Computed values

[rev-vdW-DF2] HoSCl (Pmmn), +1.5% uniaxial strain along [001]: longest Ho bond length in the first coordination shell = 2.739 angstrom, mean transverse normal strain = -0.161 %